Computed values

When B_{i} in zincblende Si0.5Ge0.5 (F-43m) (ordered alloy, q = +1, C3v) is calculated with HSE06 at r²SCAN's lattice (remark: the structure may be metastable in r2SCAN; further local modes may be missing), the B–Si bond length at the defect (64-site supercell, single k-point) is 2.002 Å.